BaNi₂GeSi in No. 38 by r²SCAN+rVV10 -> total magnetic moment per atom 0.00 μB per atom